Calculations on MoB₃ (No. 166) with MACE-MPA-0 (machine-learned potential) yield a formation enthalpy of -0.25 eV atom⁻¹. With PBEsol, we obtain for KSrBiBr6 (P312) a formation enthalpy of -1.57 eV atom⁻¹. With PBEsol, we obtain for CsLi2TeBr (I4mm) a formation enthalpy of -1.34 eV atom⁻¹. With HSE06, we obtain for LaLuCo2Si2 (Imma) a formation enthalpy of -0.60 eV atom⁻¹. Calculations on Ba₂SnF₈ (No. 12) with r2SCAN yield a formation enthalpy of -3.56 eV atom⁻¹. Calculations on Hf3STe3Se2 (P1) with r2SCAN+D3(BJ)+SOC (remark: doubtful: it includes the strain energy of another functional's geometry) yield a formation enthalpy of -1.31 eV atom⁻¹. With SCAN+rVV10, we obtain for Na₂ZnGeTe₄ (No. 82) a formation enthalpy of -0.52 eV atom⁻¹. With PBEsol, we obtain for LaRhPdAu (Pmmm) a formation enthalpy of -0.63 eV atom⁻¹. With WC, we obtain for Zr₂Ag₃Ge (No. 25) a formation enthalpy of -0.24 eV atom⁻¹. With vdW-DF3-opt2, we obtain for Nb4AuSiC2 (P-6m2) (remark: doubtful: it includes the strain energy of another functional's geometry) a formation enthalpy of -0.54 eV atom⁻¹. Calculations on NbMoN (No. 31) with BEEF-vdW yield a formation enthalpy of -0.53 eV atom⁻¹. With PBEsol, we obtain for Pd₄In₃GaSn₄ (No. 215) a formation enthalpy of -0.43 eV atom⁻¹. Calculations on InGa4N5 (R3m) with r2SCAN yield a formation enthalpy of -0.48 eV atom⁻¹. With optB88-vdW, we obtain for SnGeO4 (I41md) a formation enthalpy of -1.83 eV atom⁻¹. With HSE06, we obtain for SrMg₂PtIn (No. 107) (remark: doubtful: it includes the strain energy of another functional's geometry) a formation enthalpy of -0.57 eV atom⁻¹. With SOGGA, we obtain for CsRbLi₄Cl₆ (No. 12) (remark: doubtful: it includes the strain energy of another functional's geometry) a formation enthalpy of -1.86 eV atom⁻¹.